[DFT (r2SCAN)] β-Ga2O3 in C2/m, monoclinic, substitutional vanadium on the Ga site, charge +2, on the Ga site with 4 O at 1.84 to 1.87 Å, atom: O with 1 V at 1.73 Å and 1 Ga at 2.11 Å, 1.7 Å from the defect: ground-state q_Bader(O) = -1.12 e, Bader charge difference Δq of O (defective minus pristine crystal) = 0.19 e
[DFT (r2SCAN)] InGaZnO4 in P2/m, monoclinic, H-vacancy pair (H_i–V_O), Ga and Zn ordered in rows, charge +1, on the O site with 2 Ga at 1.88 to 2.15 Å and 2 Zn at 1.97 Å: average partial charge from Bader analysis of 2 oxygen atoms 2.9 Å away from the defect center = -1.27 e, average partial charge from Bader analysis of 2 oxygen atoms 3.2 Å away from the defect center = -1.30 e, Bader charge on a single In atom at 3.3 Å from the defect centre = 1.94 e, average partial charge from Bader analysis of 2 oxygen atoms 3.3 Å away from the defect center = -1.30 e, Bader charge on a single O atom at 4.4 Å from the defect centre = -1.31 e
[r2SCAN on r2SCAN+rVV10 geometries] Si(100)-(2×1), with one Cl on each dimer atom, O atom (in H2O, which has no bond to the surface; bonded to 2 H; donating an H bond to Cl) of reacted H2O2 (split into H2O (with no bond to the surface) and O (on Si)), coverage 0.85 per nm² (remark: other products may be lower): ground-state partial charge on O from Bader analysis = -1.25 e, net Bader charge of the core-ionized oxygen atom, core-hole charge included = -0.78 e, increase in the adsorbate's Bader electron population with the core hole (an overestimate of the charge transfer) = 0.14
[DFT (r2SCAN)] antiferrodistortive SrTiO3, substitutional F on the O site (FO), charge +1, on the O site with 2 Ti at 1.96 Å and 4 Sr at 2.67 to 2.85 Å, atom: O with 2 Ti at 1.81 to 2.02 Å and 4 Sr at 2.68 to 2.91 Å, 3.9 Å from the defect: ground-state q_Bader(O) = -1.26 e, Bader charge difference Δq of O (defective minus pristine crystal) = 0.05 e
[DFT (r2SCAN)] W(110)/monoclinic HfO2(010)/W(110) with an excess of 5.6 O atoms nm⁻², O atom (bonded to 2 Hf at 1.99 Å with an angle of 109°; 2.0 Å from the defect's centre; 1.8 Å into the monoclinic HfO2(010) from the electrode's outer plane) at a W vacancy (in the electrode's outer plane) in a stack (remark: one small model of the interface): Bader partial charge q of oxygen (ground state) = -1.29 e, increase in electron population on the core-hole atom from states within about 1 eV of the Fermi energy = 0.00
[r2SCAN on r2SCAN+rVV10 geometries] a-HfO2 functionalized with OH at 6.7 groups/nm², surface O atom (bonded to H and Hf, and to Zr of the adsorbate; donating an H bond to O; level with the adsorbate-free surface's top heavy atom) beside intact adsorbed Zr(NMe2)4, coverage 0.84 per nm² (remark: one small patch, and a learned potential made the glass; at best metastable, as a reacted form is lower; a bond of the surface opens): ground-state partial charge on O from Bader analysis = -1.35 e, net Bader charge of the core-ionized oxygen atom, core-hole charge included = -0.82 e
[r2SCAN on r2SCAN+rVV10 geometries] bare anatase TiO2(101), surface O atom (bonded to O and 3 Ti; 0.5 Å below the adsorbate-free surface's top heavy atom; one of 2 alike) beside reacted F2 (split into 2 × F (on Ti)), coverage 0.86 per nm² (remark: other products may be lower): ground-state partial charge on O from Bader analysis = -0.60 e, range of initial-state O 1s core-level shifts among like atoms (max − min) = 0.25 eV
[r2SCAN on r2SCAN+rVV10 geometries] a-SiO2 functionalized with OH at 4.1 groups/nm², O atom (in C2H8NOSi; bonded to H and Si; accepting an H bond from O, donating an H bond to O) of the adsorbed product of the step O-SiH(NMe2)2* + H2O → O-SiH(NMe2)(OH)* + HNMe2 (earlier: SiH(NMe2)3 binds at O-H and loses NMe2 as HNMe2), coverage 0.69 per nm² (remark: one small patch, and a learned potential made the glass; the surface is metastable, as it has a lower form; the product may have lower forms): ground-state partial charge on O from Bader analysis = -1.51 e, net Bader charge of the core-ionized oxygen atom, core-hole charge included = -0.90 e, increase in the adsorbate's Bader electron population with the core hole (an overestimate of the charge transfer) = 0.14
[r2SCAN on r2SCAN+rVV10 geometries] clean m-ZrO2(-111), O atom (bonded to Mo, and to Zr of the surface) of intact adsorbed MoO2Cl2, coverage 0.75 per nm² (remark: at best metastable, as a reacted form is lower): ground-state partial charge on O from Bader analysis = -0.99 e, net Bader charge of the core-ionized oxygen atom, core-hole charge included = -0.66 e, increase in the adsorbate's Bader electron population with the core hole (an overestimate of the charge transfer) = 0.35
[r2SCAN on r2SCAN+rVV10 geometries] bare Ru(0001), O atom (bonded to 3 Ru of the surface; one of 3 alike) of reacted O3 (split into 3 × O (on Ru)), coverage 0.99 per nm² (remark: other products may be lower): ground-state partial charge on O from Bader analysis = -0.83 e, net Bader charge of the core-ionized oxygen atom, core-hole charge included = -0.64 e, increase in the adsorbate's Bader electron population with the core hole (an overestimate of the charge transfer) = 0.81, range of initial-state O 1s core-level shifts among like atoms (max − min) = 0.09 eV
[DFT (r2SCAN)] cassiterite (SnO2), substitutional In on the Sn site (InSn), charge -1: average partial charge from Bader analysis of 6 oxygen atoms 2.1 Å away from the defect center = -1.29 e, average partial charge from Bader analysis of 2 tin atoms 3.2 Å away from the defect center = 2.58 e, average partial charge from Bader analysis of 4 oxygen atoms 3.6 Å away from the defect center = -1.29 e, average partial charge from Bader analysis of 3 tin atoms 3.7 Å away from the defect center = 2.57 e
[r2SCAN on r2SCAN+rVV10 geometries] bare TiN(100), O atom (in C2F3O2; bonded to C, and to Ti of the surface; one of 2 alike) of reacted CF3COOH (split into C2F3O2 (on Ti) and H (on N)), coverage 0.86 per nm² (remark: other products may be lower): ground-state partial charge on O from Bader analysis = -1.24 e, net Bader charge of the core-ionized oxygen atom, core-hole charge included = -0.77 e, increase in the adsorbate's Bader electron population with the core hole (an overestimate of the charge transfer) = 0.73
[r2SCAN on r2SCAN+rVV10 geometries] a-Si3N4 with 4.3 NH2/nm² and 4.3 NH/nm², O atom (bonded to N and Si of the surface) of adsorbed atomic O, coverage 0.86 per nm² (remark: one small patch, and a learned potential made the glass; the surface is metastable, as it has a lower form; a bond of the surface opens): ground-state partial charge on O from Bader analysis = -1.04 e
[DFT (r2SCAN)] HfZrO4 in Pc, monoclinic, native O interstitial (O_i), polar orthorhombic phase, Hf and Zr in alternate (001) planes, charge -2: Bader charge on a single O atom at 2.7 Å from the defect centre = -1.36 e, average partial charge from Bader analysis of 2 oxygen atoms 2.8 Å away from the defect center = -1.33 e, Bader charge on a single Zr atom at 2.9 Å from the defect centre = 2.67 e, Bader charge on a single Hf atom at 3.1 Å from the defect centre = 2.65 e, Bader charge on a single Zr atom at 3.2 Å from the defect centre = 2.66 e, Bader charge on a single O atom at 3.3 Å from the defect centre = -1.36 e
[r2SCAN on r2SCAN+rVV10 geometries] fluorinated wurtzite ZnO(10-10), with 11.9 F per nm², O atom (in CHO2; bonded to C, and to 2 Zn of the surface) of reacted HCOOH (split into CHO2 (on Zn) and H (on O)), coverage 0.75 per nm² (remark: the surface is metastable, as it has a lower form; other products may be lower): ground-state partial charge on O from Bader analysis = -1.26 e, net Bader charge of the core-ionized oxygen atom, core-hole charge included = -0.75 e, increase in the adsorbate's Bader electron population with the core hole (an overestimate of the charge transfer) = 0.26
[r2SCAN on r2SCAN+rVV10 geometries] gaseous tetrakis(tert-butoxo)hafnium (Hf(OtBu)4), O atom (bonded to C and Hf; one of 4 alike), isolated molecule: ground-state partial charge on O from Bader analysis = -1.25 e, net Bader charge of the core-ionized oxygen atom, core-hole charge included = -0.72 e, range of initial-state O 1s core-level shifts among like atoms (max − min) = 0.06 eV